First-principles data

1. PbCs₂Cl₂Br₂ (I4/mmm), (100) facet, slab thickness = 14.0 Å: vdW-DF3-opt1 electron affinity 2.80 eV